[r²SCAN] AgCuCdSiS4 (Pmn2_1), substitutionally disordered alloy: alloy formation energy relative to the end members = 9.9 meV atom⁻¹, interaction parameter Ω = 0.158 eV per shared site, mass density = 4.43 g/cc, volume expansion relative to Vegard's rule = -0.2 %
[RPA+ on HSE06's orbitals] gallium(III) antimonide, interstitial boron diffusion, q=+1: ΔEm for three-dimensional migration = 0.73 eV
[r2SCAN with HSE06 band edges] rhombohedral In1 S6 Sc3 (R3), scandium self-interstitial, under the most favorable growth conditions for the defect (remark: further charges may be stable): defect formation energy with EF halfway between the VBM and CBM = -0.09 eV
[r²SCAN] ScAs0.767S0.233 (Fm-3m), substitutionally disordered alloy: E_f = -1.74 eV per atom
[HSE06] rhombohedral Ca1 O6 Y2 Zr1 (R3), calcium antisite on the yttrium site, Wyckoff position 3a (0, 0, 0.72): acceptor ionization energy (−1/0) = 0.76 eV, (−1/0) CTL below the CBM = 5.47 eV
[r2SCAN with HSE06 band edges] Rb2Cd(SeO3)2 (R-3m), C on O's site, in the growth that favours it most (remark: further charges may be stable): defect formation energy with EF halfway between the VBM and CBM = 1.89 eV
[HSE06] Pb9O4Br10 (P4/n), (100) surface, ending in Pb over 2 Br, from the bulk band edges: VBM depth below vacuum = 6.42 eV
[r2SCAN+U] BaMoF6 (P-1), (1-10) surface, ending in F over F and F: occupied surface-state energy relative to the VBM = 0.38 eV, mean in-plane tensile surface stress = 0.6 N/m
[r2SCAN with HSE06 band edges] orthorhombic Ba1 Lu2 O4 (Pnma), cerium substitutional on lutetium, Wyckoff position 4c at (0.07, 0.25, 0.39) (remark: further charges may be stable): luminescence band width at 300 K for capture of a hole by the defect with charge 0 = 0.62 eV
[r²SCAN] tetragonal dipalladium silicide (100) (P4/nmm), terminated by a half layer of Pd2Si over Pd2Si: shift of the outer Si atoms toward the vacuum, relative to the slab midplane = -0.47 angstrom
[r²SCAN] Zn(BF4)F (C2/c): E_f = -2.85 eV per atom
[r²SCAN] LaMg4Pd (Pmma), (100) surface, ending in LaMgPd over Mg: work function = 3.21 eV
[r2SCAN+rVV10 with HSE06 band edges] orthorhombic Ba1 S3 Sn1 (Pnma), aluminum substitutional on tin: (0/+1) CTL above the VBM = 0.46 eV, donor ionization energy (0/+1) = 1.23 eV, acceptor ionization energy (−1/0) = 0.49 eV, (−1/0) CTL below the CBM = 1.20 eV
[r2SCAN+rVV10 with HSE06 band edges] rhombohedral Se2 Te1 (R-3m), iron substitutional on tellurium (remark: further charges may be stable): (−1/+1) CTL above the VBM = 0.12 eV, (−1/+1) CTL below the CBM = 0.28 eV
[r2SCAN with HSE06 band edges] Zn3WN4 (Pmn21), Li on Zn's site, site 2a at 0 0.17 0, in equilibrium with the phases into which the crystal would decompose: formation energy at the VBM for charge state 0 = 2.98 eV, formation energy at the VBM for charge state -1 = 3.10 eV
[r²SCAN] orthorhombic Fe2 Ge2 Mn1 (100) (Pmma), terminated by a half layer of MnFe over FeGe2: shift of the outer Mn atoms toward the vacuum, relative to the slab midplane = -0.02 angstrom, shift of the outer Fe atoms toward the vacuum, relative to the slab midplane = -0.27 angstrom
[HSE06] tetragonal Ba3 S5 Ti1 (I4/mcm), phosphorus substitutional on sulfur, 16l site at (0.15, 0.65, 0.35): (+1/+2) CTL above the VBM = 0.26 eV, (+1/+2) CTL below the CBM = 1.95 eV, (−1/+1) CTL above the VBM = 1.06 eV, (−1/+1) CTL below the CBM = 1.15 eV
[r²SCAN] cubic Ir1 Li2 Mg1 (111) (P-43m), terminated by a half layer of Li over Li: work function = 2.97 eV
[r2SCAN+rVV10] Ba3ZrS5 (I4/mcm), (110) surface, ending in half a plane of Ba2S2 over BaS2: γ_surf = 0.73 J m-2
[HSE06] bixbyite diindium trioxide, complex formed by the indium vacancy and a silicon substitutional on indium (remark: the host may rearrange around Si_In–v_In(+2); another spin is within 0.1 eV): net spin moment at charge +2 = 0 Bohr magnetons
[r2SCAN with HSE06 band edges] cubic Ba2 O6 Se1 Sr1 (Fm-3m), strontium self-interstitial (remark: further charges may be stable): (0/+2) CTL above the VBM = 2.62 eV, (0/+2) CTL below the CBM = 1.94 eV
[r²SCAN] cubic zirconium(IV) carbide: minimum zirconium–carbon bond distance d_min = 2.36 angstrom
[r2SCAN with HSE06 band edges] monoclinic dicalcium hexaborate (P2_1/c), lithium substitutional on calcium, lattice site 4e (0.42, 0.16, 0.64), growth environment where the defect forms most readily (remark: further charges may be stable): formation energy at the VBM for charge state 0 = 1.49 eV, formation energy at the VBM for charge state -1 = 3.23 eV
[HSE06] tetragonal Al1 K1 Te2 (101) (I4/mcm), terminated by Te over KAl, from the bulk band edges: VBM depth below vacuum = 5.31 eV